Calculated properties

Q: What does MACE-MPA-0 (machine-learned potential) give for LiCdPSe4 (I-4, no. 82)?
A: The enthalpy of formation is -0.5 eV per atom.